According to PBE, ordered Hg0.5Zn0.5Te (space group P3m1) (remark: without LO-TO splitting) has a highest-frequency Γ mode without LO–TO splitting of 162 cm⁻¹. According to r²SCAN, Fe6PtAg (space group P4/mmm) has a net magnetic moment μ of 2.2 Bohr magnetons per atom. According to SevenNet-0 (machine-learned potential), Sr2Mn2ZnPb3 (space group I4mm) has a lowest optical-branch frequency at the BZ center (negative for an imaginary mode) of 20.91 cm⁻¹. According to HSE06@PBE, PbCdF4 (space group P4/mmm) (+3% uniaxial strain along [110], other dimensions held) has a calculated direct band gap of 5.004 eV. At the HSE06@PBE level, a freestanding sheet of BiSb3Se6 (in-plane εxx = εyy = +2.25%) shows a conduction band minimum below the vacuum level of 5.0 eV. At the PBE level, NaLi2F3 (space group I4/mmm) shows a single-crystal elastic constant C33 of 105.6 GPa and a single-crystal elastic constant C44 of 27.60 GPa. At the rigid-ion Morse (force field) level, MgNiO2 (space group R-3m) shows a V/N of 9 A^3/atom. At the PBE level, Dy2Co3Sn2Si3 (space group Ibam) shows a V/N of 17 A^3/atom. According to LDA, scandium orthoaluminate (space group R32) (remark: doubtful: it includes the strain energy of another functional's geometry) has a formation enthalpy of -3.6 eV atom⁻¹. According to SevenNet-l3i5 (machine-learned potential), SrPbZr2O6 (space group Pmm2) (+1.5% uniaxial deformation along [010], cell otherwise fixed) has a strain energy of 2.420 meV atom⁻¹ and a uniaxial stress σ (positive in tension) of 3.358 GPa. At the PET-MAD-S 1.6 (machine-learned potential) level, InBNP (space group P3m1) (remark: doubtful: it includes the strain energy of another functional's geometry) shows a formation enthalpy of 0.0 eV atom⁻¹. According to r²SCAN, Cd2Zn4S3Te3 (space group Cm) (+2% equibiaxial strain in (001)) has an electron band mass of 0.14 m_e. According to HSEsol, ordered Sn0.75Si0.25O2 (space group Pmmm) (+2% equibiaxial strain in (010)) has a calculated direct band gap of 2.061 eV. At the HSE03 level, HfVN2F2 (space group Pm) shows a largest local spin magnetic moment μ_spin of 0.920 μ_B. According to r²SCAN, ordered Si0.5Ge0.5 (space group P-6m2) has a calculated E_gap of 0.3 eV. In the lab, Si0.5Ge0.5 (alloy, amorphous) shows an optical gap of 1.43 eV (film, hydrogenated a-Si,Ge:H, about 50 at.% Ge, magnetron sputtered, Tauc plot). According to PBE, a sheet of BiSbTe3 has a length of lattice vector a of 4.367 Å, a length of lattice vector b of 7.587 Å, a ⟨dNN⟩ of 3.065 Å and a vertical height h between the lowest and highest atoms of 7.530 Å.